Computed values

At the DFT-r2SCAN level, ScCu3 in Pm-3n (remark: elastically unstable) shows a single-crystal elastic constant C11 of 257 GPa, a single-crystal elastic constant C12 of 56.9 GPa and a single-crystal elastic constant C44 of -19.7 GPa.

According to DFT-r2SCAN, ordered Ga0.6Al0.4 in P-1 has a single-crystal elastic constant C45 of 0.7 GPa, a single-crystal elastic constant C46 of 0.4 GPa and a single-crystal elastic constant C56 of 0.4 GPa.

According to r2SCAN+rVV10, C9H7ClF3NO4S in P-1 has a single-crystal elastic constant C45 of 1.2 GPa, a single-crystal elastic constant C46 of -0.9 GPa and a single-crystal elastic constant C56 of 4.1 GPa.

According to DFT-r2SCAN, Ca4Si2O7F2 in P21/c has a single-crystal elastic constant C44 of 50.4 GPa, a single-crystal elastic constant C55 of 50.5 GPa, a single-crystal elastic constant C66 of 59.5 GPa, a single-crystal elastic constant C15 of 5.1 GPa, a single-crystal elastic constant C25 of -1.2 GPa and a single-crystal elastic constant C35 of 2.2 GPa.

According to DFT-r2SCAN, CsUO3Cl in P21/m has a single-crystal elastic constant C44 of 14.8 GPa, a single-crystal elastic constant C55 of 6.4 GPa, a single-crystal elastic constant C66 of 17.2 GPa, a single-crystal elastic constant C15 of -1.7 GPa, a single-crystal elastic constant C25 of 2.5 GPa and a single-crystal elastic constant C35 of 0.1 GPa.

According to DFT-r2SCAN, Co4IrS8 in C2/m has a single-crystal elastic constant C11 of 132 GPa, a single-crystal elastic constant C12 of 56.0 GPa, a single-crystal elastic constant C13 of 53.2 GPa, a single-crystal elastic constant C22 of 221 GPa, a single-crystal elastic constant C23 of 68.4 GPa and a single-crystal elastic constant C33 of 223 GPa.

At the DFT-r2SCAN level, Zr8Zn in I4/mmm shows a single-crystal elastic constant C11 of 143 GPa, a single-crystal elastic constant C12 of 59.3 GPa, a single-crystal elastic constant C13 of 76.8 GPa, a single-crystal elastic constant C33 of 109 GPa, a single-crystal elastic constant C44 of 49.7 GPa and a single-crystal elastic constant C66 of 15.9 GPa.

At the r2SCAN+rVV10 level, In3Se4 in R-3m shows a single-crystal elastic constant C11 of 96.9 GPa, a single-crystal elastic constant C12 of 37.2 GPa, a single-crystal elastic constant C13 of 21.4 GPa, a single-crystal elastic constant C33 of 45.1 GPa, a single-crystal elastic constant C44 of 12.9 GPa and a single-crystal elastic constant C14 of 1.3 GPa.

At the DFT-r2SCAN level, Ni2Rh2IrPt2 in C2/m shows a single-crystal elastic constant C46 of 5.8 GPa.

According to DFT-r2SCAN, Pt2AgIn4 in R-3m has a single-crystal elastic constant C11 of 98.7 GPa, a single-crystal elastic constant C12 of 72.5 GPa, a single-crystal elastic constant C13 of 67.7 GPa, a single-crystal elastic constant C33 of 144 GPa, a single-crystal elastic constant C44 of 24.3 GPa and a single-crystal elastic constant C14 of -2.5 GPa.

According to DFT-r2SCAN, Sc3Zr2N4 in C2/m has a single-crystal elastic constant C46 of 10.2 GPa.

At the r2SCAN+U level, Ba2MnHfO6 in Fm-3m shows a single-crystal elastic constant C11 of 324 GPa, a single-crystal elastic constant C12 of 98.0 GPa and a single-crystal elastic constant C44 of 117 GPa.

According to DFT-r2SCAN, PtAg2 in P-3m1 has a single-crystal elastic constant C11 of 259 GPa, a single-crystal elastic constant C12 of 116 GPa, a single-crystal elastic constant C13 of 102 GPa, a single-crystal elastic constant C33 of 233 GPa, a single-crystal elastic constant C44 of 31.0 GPa and a single-crystal elastic constant C14 of -14.7 GPa.

According to DFT-r2SCAN, Cu2MnSiSe4 in Pmn21 has a single-crystal elastic constant C44 of 21.6 GPa, a single-crystal elastic constant C55 of 21.6 GPa and a single-crystal elastic constant C66 of 22.7 GPa.

At the DFT-r2SCAN level, jarlite-type Na2Sr7Al6F34 shows a single-crystal elastic constant C11 of 126 GPa, a single-crystal elastic constant C12 of 52.9 GPa, a single-crystal elastic constant C13 of 46.2 GPa, a single-crystal elastic constant C22 of 123 GPa, a single-crystal elastic constant C23 of 48.7 GPa and a single-crystal elastic constant C33 of 119 GPa.

According to r2SCAN+rVV10, C8H12N2O8Zn in P21/c has a single-crystal elastic constant C46 of -1.2 GPa.

At the r2SCAN+rVV10 level, BaMn2Se3 in Cmcm shows a single-crystal elastic constant C44 of 16.7 GPa, a single-crystal elastic constant C55 of 27.6 GPa and a single-crystal elastic constant C66 of 32.5 GPa.

At the r2SCAN+rVV10 level, As3Se4 in C2/m (remark: elastically unstable) shows a single-crystal elastic constant C11 of 114 GPa, a single-crystal elastic constant C12 of 31.8 GPa, a single-crystal elastic constant C13 of 18.4 GPa, a single-crystal elastic constant C22 of 80.7 GPa, a single-crystal elastic constant C23 of 20.5 GPa and a single-crystal elastic constant C33 of 38.0 GPa.

At the DFT-r2SCAN level, LaNiZnGa2 in Imm2 shows a single-crystal elastic constant C44 of 50.6 GPa, a single-crystal elastic constant C55 of 47.7 GPa and a single-crystal elastic constant C66 of 30.6 GPa.

According to DFT-r2SCAN, CrFe2Ni6 in Fmmm has a single-crystal elastic constant C44 of 137 GPa, a single-crystal elastic constant C55 of 140 GPa and a single-crystal elastic constant C66 of 125 GPa.

At the DFT-r2SCAN level, CsMoO2(PO4) in Fddd shows a single-crystal elastic constant C11 of 70.6 GPa, a single-crystal elastic constant C12 of 32.2 GPa, a single-crystal elastic constant C13 of 37.3 GPa, a single-crystal elastic constant C22 of 84.4 GPa, a single-crystal elastic constant C23 of 21.5 GPa and a single-crystal elastic constant C33 of 124 GPa.

According to r2SCAN+rVV10, Y6BiSb2Te3 in C2/m has a single-crystal elastic constant C46 of -10.5 GPa.

At the DFT-r2SCAN level, MgCu4Au5 in P4/mmm shows a single-crystal elastic constant C11 of 140 GPa, a single-crystal elastic constant C12 of 137 GPa, a single-crystal elastic constant C13 of 132 GPa, a single-crystal elastic constant C33 of 153 GPa, a single-crystal elastic constant C44 of 67.5 GPa and a single-crystal elastic constant C66 of 73.4 GPa.

At the DFT-r2SCAN level, CaCu4Al in Cmmm shows a single-crystal elastic constant C11 of 139 GPa, a single-crystal elastic constant C12 of 58.2 GPa, a single-crystal elastic constant C13 of 77.9 GPa, a single-crystal elastic constant C22 of 157 GPa, a single-crystal elastic constant C23 of 71.2 GPa and a single-crystal elastic constant C33 of 175 GPa.